Simulation summary

* tetragonal ordered CaTe0.75S0.25 (P-4m2, tetragonal): r²SCAN+rVV10 magnetic moment per atom 0.00 μB/atom
* Pb9TiO11 (P4): r²SCAN+rVV10 magnetic moment per atom 0.00 μB/atom
* NaPdPS4 (I4/mcm): r²SCAN+rVV10 magnetic moment per atom 0.00 μB/atom
* tetragonal Sc2Mg2Rh (I4/mmm, tetragonal): r²SCAN magnetic moment per atom 0.00 μB/atom
* Cs3BAs2 (C2/c): HSE magnetic moment per atom 0.00 μB/atom
* rhombohedral SrCu4As2 (R-3m, rhombohedral): r²SCAN magnetic moment per atom 0.00 μB/atom
* rhombohedral Ho2Pt6B (R-3m, rhombohedral): r²SCAN (remark: 4f moments left out) magnetic moment per atom 0.00 μB/atom
* Y3InTe2 (Immm): r²SCAN+rVV10 magnetic moment per atom 0.00 μB/atom
* rhombohedral ThHfN2 (R-3m, rhombohedral): r²SCAN magnetic moment per atom 0.00 μB/atom
* triclinic Ag2HgGeTe3S (P1, triclinic): r²SCANh magnetic moment per atom 0.00 μB/atom
* Ho2Mo2C3 (C2/m): r²SCAN (remark: 4f moments left out) magnetic moment per atom 0.00 μB/atom
* monoclinic CdSb4O9 (P2/c, monoclinic): r²SCAN magnetic moment per atom 0.00 μB/atom
* orthorhombic YSc2Sb (Cmcm, orthorhombic): r²SCAN magnetic moment per atom 0.00 μB/atom
* hexagonal GdCo3Ga2 (P6/mmm, hexagonal): r²SCAN (remark: the magnetic order is undecided) magnetic moment per atom 0.66 μB/atom
* monoclinic KCaBiCl6 (P2_1, monoclinic): HSE magnetic moment per atom 0.00 μB/atom
* orthorhombic La5In2Te2 (Cmce, orthorhombic): r²SCAN+rVV10 (remark: the magnetic order is undecided) magnetic moment per atom 0.31 μB/atom
* Mg3OsO6 (R-3): r²SCAN magnetic moment per atom 0.20 μB/atom
* CaBi (P63/mmc): r²SCAN+rVV10 magnetic moment per atom 0.00 μB/atom
* rhombohedral LiMg3Cu8 (R3m, rhombohedral): r²SCAN magnetic moment per atom 0.00 μB/atom
* hexagonal HoMgIn (P-62m, hexagonal): r²SCAN (remark: 4f moments left out) magnetic moment per atom 0.00 μB/atom
* orthorhombic BeRh2O4 (Pnma, orthorhombic): HSE magnetic moment per atom 0.00 μB/atom
* rhombohedral Ti5Au2C3 (R-3m, rhombohedral): r²SCAN magnetic moment per atom 0.00 μB/atom
* rhombohedral Yb2(CN2)3 (R-3c, rhombohedral): r²SCAN magnetic moment per atom 0.18 μB/atom
* TaGa (P4/mmm): r²SCAN magnetic moment per atom 0.00 μB/atom